DFT results

## HfPdGe (P21/m), r2SCAN structure, axes b < a < c
r²SCAN + Boltzmann transport with a constant relaxation time results
remark: this method missed its lab check on Hall coefficients for a constant mean free path; so anisotropic that a polycrystal's value can lie far from the mean
low-field ordinary Hall constant at 295 K, averaged over field directions (positive if hole-like): 10.2 ×10⁻¹⁰ m³/C

## NbS (P-6m2), r2SCAN-optimized geometry
PBEsol + Boltzmann transport with a constant relaxation time results
remark: the same calculation in r2SCAN missed its lab check on Hall coefficients for a constant mean free path
ordinary R_H (B ∥ a, B → 0, 295 K): -0.952 ×10⁻¹⁰ m³/C
low-field ordinary R_H (295 K, H ∥ c): -2.03 ×10⁻¹⁰ m³/C
low-field ordinary Hall constant at 295 K, averaged over field directions (positive if hole-like): -1.31 ×10⁻¹⁰ m³/C

## Mg2Ga5 (I4/mmm), r2SCAN structure
PBEsol + Boltzmann transport with a constant mean free path results
remark: the same calculation in r2SCAN missed its lab check; a component's sign depends on the scattering that is assumed
ordinary R_H (B ∥ a, B → 0, 295 K): 4.82 ×10⁻¹⁰ m³/C
low-field ordinary R_H (295 K, H ∥ c): -0.641 ×10⁻¹⁰ m³/C
low-field ordinary Hall constant at 295 K, averaged over field directions (positive if hole-like): 3.00 ×10⁻¹⁰ m³/C

## LiGe (I41/a), r2SCAN structure
PBEsol + Boltzmann transport with a constant mean free path results
remark: the same calculation in r2SCAN missed its lab check; a component's sign depends on the scattering that is assumed
ordinary R_H (B ∥ a, B → 0, 295 K): -7.55 ×10⁻¹⁰ m³/C
low-field ordinary R_H (295 K, H ∥ c): -6.13 ×10⁻¹⁰ m³/C
low-field ordinary Hall constant at 295 K, averaged over field directions (positive if hole-like): -7.08 ×10⁻¹⁰ m³/C

## Pb2P3O10 (Cm), geometry optimized at the r²SCAN level, axis convention c < a < b
LAK + Boltzmann transport with a constant mean free path results
remark: the same calculation in r2SCAN missed its lab check; a component's sign depends on the scattering that is assumed; so anisotropic that a polycrystal's value can lie far from the mean
low-field ordinary Hall constant at 295 K, averaged over field directions (positive if hole-like): 5.14 ×10⁻¹⁰ m³/C

## TaPt2 (Cmcm), r2SCAN structure, axes c < b < a
PBEsol + Boltzmann transport with a constant relaxation time results
remark: the same calculation in r2SCAN missed its lab check on Hall coefficients for a constant mean free path
ordinary R_H (B ∥ a, B → 0, 295 K): 2.99 ×10⁻¹⁰ m³/C
ordinary R_H at 295 K (H ∥ b, low-field limit, negative if electron-like): 1.61 ×10⁻¹⁰ m³/C
low-field ordinary R_H (295 K, H ∥ c): 2.99 ×10⁻¹⁰ m³/C
low-field ordinary Hall constant at 295 K, averaged over field directions (positive if hole-like): 2.53 ×10⁻¹⁰ m³/C

## YNi2 (Fd-3m), r2SCAN structure
PBEsol + Boltzmann transport with a constant relaxation time results
remark: the same calculation in r2SCAN missed its lab check on Hall coefficients for a constant mean free path; the mean Hall coefficient's sign depends on the scattering that is assumed
ordinary R_H (295 K, B → 0): 2.79 ×10⁻¹⁰ m³/C

## D022 NbPd3 (I4/mmm), r2SCAN-optimized geometry
r²SCAN+SOC + Boltzmann transport with a constant relaxation time results
remark: the same calculation in r2SCAN missed its lab check on Hall coefficients for a constant mean free path
ordinary R_H (B ∥ a, B → 0, 295 K): 2.60 ×10⁻¹⁰ m³/C
low-field ordinary R_H (295 K, H ∥ c): 4.36 ×10⁻¹⁰ m³/C
low-field ordinary Hall constant at 295 K, averaged over field directions (positive if hole-like): 3.19 ×10⁻¹⁰ m³/C

## TaRuTe4 (Pmn21), r2SCAN structure, axes a < b < c
PBEsol + Boltzmann transport with a constant relaxation time results
remark: the same calculation in r2SCAN missed its lab check on Hall coefficients for a constant mean free path; without dispersion, so weakly bound layers or chains may lie too far apart; a component's sign depends on the scattering that is assumed; so anisotropic that a polycrystal's value can lie far from the mean
ordinary R_H (B ∥ a, B → 0, 295 K): 61.0 ×10⁻¹⁰ m³/C
ordinary R_H at 295 K (H ∥ b, low-field limit, negative if electron-like): 17.2 ×10⁻¹⁰ m³/C
low-field ordinary R_H (295 K, H ∥ c): 5.35 ×10⁻¹⁰ m³/C
low-field ordinary Hall constant at 295 K, averaged over field directions (positive if hole-like): 27.8 ×10⁻¹⁰ m³/C

## HfNiAl (P-62m), r2SCAN structure
r²SCAN + Boltzmann transport with a constant mean free path results
remark: this method missed its lab check; so anisotropic that a polycrystal's value can lie far from the mean
ordinary R_H (B ∥ a, B → 0, 295 K): 2.38 ×10⁻¹⁰ m³/C
low-field ordinary R_H (295 K, H ∥ c): 101 ×10⁻¹⁰ m³/C
low-field ordinary Hall constant at 295 K, averaged over field directions (positive if hole-like): 35.4 ×10⁻¹⁰ m³/C

## LiIrSn4 (I4/mcm), r2SCAN structure
HSE06 + Boltzmann transport with a constant mean free path results
remark: the same calculation in r2SCAN missed its lab check; the mean Hall coefficient's sign depends on the scattering that is assumed; so anisotropic that a polycrystal's value can lie far from the mean
ordinary R_H (B ∥ a, B → 0, 295 K): -8.68 ×10⁻¹⁰ m³/C
low-field ordinary R_H (295 K, H ∥ c): -21.9 ×10⁻¹⁰ m³/C
low-field ordinary Hall constant at 295 K, averaged over field directions (positive if hole-like): -13.1 ×10⁻¹⁰ m³/C

## LiZrSe2 (P-3m1), r2SCAN-optimized geometry
PBEsol + Boltzmann transport with a constant mean free path results
remark: the same calculation in r2SCAN missed its lab check; the lattice has imaginary phonons at 295 K in one or more functionals; so anisotropic that a polycrystal's value can lie far from the mean
ordinary R_H (B ∥ a, B → 0, 295 K): -1.62 ×10⁻¹⁰ m³/C
low-field ordinary R_H (295 K, H ∥ c): -3.83 ×10⁻¹⁰ m³/C
low-field ordinary Hall constant at 295 K, averaged over field directions (positive if hole-like): -2.36 ×10⁻¹⁰ m³/C

## LaGaBi2 (P6/mmm), r2SCAN structure
LAK + Boltzmann transport with a constant relaxation time results
remark: the same calculation in r2SCAN missed its lab check on Hall coefficients for a constant mean free path; without dispersion, so weakly bound layers or chains may lie too far apart; a component's sign depends on the scattering that is assumed; so anisotropic that a polycrystal's value can lie far from the mean
ordinary R_H (B ∥ a, B → 0, 295 K): -6.22 ×10⁻¹⁰ m³/C
low-field ordinary R_H (295 K, H ∥ c): 18.4 ×10⁻¹⁰ m³/C
low-field ordinary Hall constant at 295 K, averaged over field directions (positive if hole-like): 1.99 ×10⁻¹⁰ m³/C

## WAlB MAB phase, geometry optimized at the r²SCAN level, axis convention c < a < b
r²SCAN+SOC + Boltzmann transport with a constant relaxation time results
remark: the same calculation in r2SCAN missed its lab check on Hall coefficients for a constant mean free path; a component's sign depends on the scattering that is assumed; so anisotropic that a polycrystal's value can lie far from the mean
ordinary R_H (B ∥ a, B → 0, 295 K): -9.34 ×10⁻¹⁰ m³/C
ordinary R_H at 295 K (H ∥ b, low-field limit, negative if electron-like): -0.970 ×10⁻¹⁰ m³/C
low-field ordinary R_H (295 K, H ∥ c): -6.40 ×10⁻¹⁰ m³/C
low-field ordinary Hall constant at 295 K, averaged over field directions (positive if hole-like): -5.57 ×10⁻¹⁰ m³/C

## CaRh2B2 (Fddd), r²SCAN geometry, a < b < c setting
PBEsol + Boltzmann transport with a constant mean free path results
remark: the same calculation in r2SCAN missed its lab check
ordinary R_H (B ∥ a, B → 0, 295 K): 20.2 ×10⁻¹⁰ m³/C
ordinary R_H at 295 K (H ∥ b, low-field limit, negative if electron-like): 4.88 ×10⁻¹⁰ m³/C
low-field ordinary R_H (295 K, H ∥ c): -4.38 ×10⁻¹⁰ m³/C
low-field ordinary Hall constant at 295 K, averaged over field directions (positive if hole-like): 6.91 ×10⁻¹⁰ m³/C

## Mg4Ir7As6 (Im-3m), r2SCAN-optimized geometry
r²SCAN + Boltzmann transport with a constant mean free path results
remark: this method missed its lab check
ordinary R_H (295 K, B → 0): 5.41 ×10⁻¹⁰ m³/C

## CaNi2Si (P63/mmc), r2SCAN structure
LAK + Boltzmann transport with a constant mean free path results
remark: the same calculation in r2SCAN missed its lab check; so anisotropic that a polycrystal's value can lie far from the mean
ordinary R_H (B ∥ a, B → 0, 295 K): -2.25 ×10⁻¹⁰ m³/C
low-field ordinary R_H (295 K, H ∥ c): 1.26 ×10⁻¹⁰ m³/C
low-field ordinary Hall constant at 295 K, averaged over field directions (positive if hole-like): -1.08 ×10⁻¹⁰ m³/C

## LuMo6Se8 (R-3), r2SCAN structure
r²SCAN + Boltzmann transport with a constant mean free path results
remark: this method missed its lab check; the mean Hall coefficient's sign depends on the scattering that is assumed; the bands' parts of the mean Hall coefficient nearly cancel, so unequal scattering could change even its sign; so anisotropic that a polycrystal's value can lie far from the mean
ordinary R_H (B ∥ a, B → 0, 295 K): 9.79 ×10⁻¹⁰ m³/C
low-field ordinary R_H (295 K, H ∥ c): -20.5 ×10⁻¹⁰ m³/C
low-field ordinary Hall constant at 295 K, averaged over field directions (positive if hole-like): -0.309 ×10⁻¹⁰ m³/C

## Nb5Ni4P4 (I4/m), r2SCAN-optimized geometry
PBEsol + Boltzmann transport with a constant mean free path results
remark: the same calculation in r2SCAN missed its lab check; a component's sign depends on the scattering that is assumed
ordinary R_H (B ∥ a, B → 0, 295 K): 1.17 ×10⁻¹⁰ m³/C
low-field ordinary R_H (295 K, H ∥ c): 1.74 ×10⁻¹⁰ m³/C
low-field ordinary Hall constant at 295 K, averaged over field directions (positive if hole-like): 1.36 ×10⁻¹⁰ m³/C

## SrNiGe (Pnma), r²SCAN meta-GGA geometry, axes labelled c, a, b from longest to shortest
LAK + Boltzmann transport with a constant mean free path results
remark: the same calculation in r2SCAN missed its lab check; so anisotropic that a polycrystal's value can lie far from the mean
ordinary R_H (B ∥ a, B → 0, 295 K): -2.74 ×10⁻¹⁰ m³/C
ordinary R_H at 295 K (H ∥ b, low-field limit, negative if electron-like): -2.77 ×10⁻¹⁰ m³/C
low-field ordinary R_H (295 K, H ∥ c): -5.06 ×10⁻¹⁰ m³/C
low-field ordinary Hall constant at 295 K, averaged over field directions (positive if hole-like): -3.52 ×10⁻¹⁰ m³/C

## LiIrGa2 (Fm-3m), r2SCAN-optimized geometry
HSE06 + Boltzmann transport with a constant mean free path results
remark: the same calculation in r2SCAN missed its lab check
ordinary R_H (295 K, B → 0): 0.578 ×10⁻¹⁰ m³/C

## PdBi2 (I4/mmm), r2SCAN structure
HSE06 + Boltzmann transport with a constant relaxation time results
remark: the same calculation in r2SCAN missed its lab check on Hall coefficients for a constant mean free path; without dispersion, so weakly bound layers or chains may lie too far apart; the lattice has imaginary phonons at 295 K in one or more functionals
ordinary R_H (B ∥ a, B → 0, 295 K): -1.25 ×10⁻¹⁰ m³/C
low-field ordinary R_H (295 K, H ∥ c): -1.85 ×10⁻¹⁰ m³/C
low-field ordinary Hall constant at 295 K, averaged over field directions (positive if hole-like): -1.45 ×10⁻¹⁰ m³/C

## CaGaSn (P63/mmc), r2SCAN-optimized geometry
PBEsol + Boltzmann transport with a constant mean free path results
remark: the same calculation in r2SCAN missed its lab check; a component's sign depends on the scattering that is assumed
ordinary R_H (B ∥ a, B → 0, 295 K): -29.8 ×10⁻¹⁰ m³/C
low-field ordinary R_H (295 K, H ∥ c): -27.1 ×10⁻¹⁰ m³/C
low-field ordinary Hall constant at 295 K, averaged over field directions (positive if hole-like): -28.9 ×10⁻¹⁰ m³/C

## B2 LiHg, r2SCAN-optimized geometry
HSE06 + Boltzmann transport with a constant relaxation time results
remark: the same calculation in r2SCAN missed its lab check on Hall coefficients for a constant mean free path
ordinary R_H (295 K, B → 0): -0.865 ×10⁻¹⁰ m³/C

## ZrMoP (P-62m), r2SCAN-optimized geometry
HSE06 + Boltzmann transport with a constant relaxation time results
remark: the same calculation in r2SCAN missed its lab check on Hall coefficients for a constant mean free path; the mean Hall coefficient's sign depends on the scattering that is assumed; so anisotropic that a polycrystal's value can lie far from the mean
ordinary R_H (B ∥ a, B → 0, 295 K): 1.53 ×10⁻¹⁰ m³/C
low-field ordinary R_H (295 K, H ∥ c): -8.86 ×10⁻¹⁰ m³/C
low-field ordinary Hall constant at 295 K, averaged over field directions (positive if hole-like): -1.94 ×10⁻¹⁰ m³/C

## B1 YBi, r2SCAN-optimized geometry
HSE06 + Boltzmann transport with a constant relaxation time results
remark: the same calculation in r2SCAN missed its lab check on Hall coefficients for a constant mean free path; without dispersion, so weakly bound layers or chains may lie too far apart; the mean Hall coefficient's sign depends on the scattering that is assumed
ordinary R_H (295 K, B → 0): 20.3 ×10⁻¹⁰ m³/C

## EuGe2-type SrGe2, r2SCAN-optimized geometry
r²SCAN + Boltzmann transport with a constant relaxation time results
remark: this method missed its lab check on Hall coefficients for a constant mean free path; the mean Hall coefficient's sign depends on the scattering that is assumed; so anisotropic that a polycrystal's value can lie far from the mean
ordinary R_H (B ∥ a, B → 0, 295 K): 93.7 ×10⁻¹⁰ m³/C
low-field ordinary R_H (295 K, H ∥ c): 45.6 ×10⁻¹⁰ m³/C
low-field ordinary Hall constant at 295 K, averaged over field directions (positive if hole-like): 77.7 ×10⁻¹⁰ m³/C

## ScIr3B (Pm-3m), r2SCAN-optimized geometry
HSE06 + Boltzmann transport with a constant relaxation time results
remark: the same calculation in r2SCAN missed its lab check on Hall coefficients for a constant mean free path
ordinary R_H (295 K, B → 0): -1.01 ×10⁻¹⁰ m³/C

## BaZn2 (C2/c), r2SCAN structure, axes c < b < a
r²SCAN+SOC + Boltzmann transport with a constant relaxation time results
remark: the same calculation in r2SCAN missed its lab check on Hall coefficients for a constant mean free path; in the main functional it relaxed into a higher symmetry; the mean Hall coefficient's sign depends on the scattering that is assumed
low-field ordinary Hall constant at 295 K, averaged over field directions (positive if hole-like): 1.34 ×10⁻¹⁰ m³/C

## V2H (I41/amd), r2SCAN-optimized geometry
PBEsol + Boltzmann transport with a constant mean free path results
remark: the same calculation in r2SCAN missed its lab check
ordinary R_H (B ∥ a, B → 0, 295 K): 1.70 ×10⁻¹⁰ m³/C
low-field ordinary R_H (295 K, H ∥ c): 1.35 ×10⁻¹⁰ m³/C
low-field ordinary Hall constant at 295 K, averaged over field directions (positive if hole-like): 1.59 ×10⁻¹⁰ m³/C

## Pd3Bi2S2 (C2/m), r2SCAN-optimized geometry, lattice parameters a > b > c
r²SCAN+SOC + Boltzmann transport with a constant mean free path results
remark: the same calculation in r2SCAN missed its lab check; so anisotropic that a polycrystal's value can lie far from the mean
low-field ordinary Hall constant at 295 K, averaged over field directions (positive if hole-like): -2.04 ×10⁻¹⁰ m³/C

## Ir4Si5 (P21/m), r²SCAN meta-GGA geometry, axes labelled c, a, b from longest to shortest
PBEsol + Boltzmann transport with a constant mean free path results
remark: the same calculation in r2SCAN missed its lab check; so anisotropic that a polycrystal's value can lie far from the mean
low-field ordinary Hall constant at 295 K, averaged over field directions (positive if hole-like): -3.46 ×10⁻¹⁰ m³/C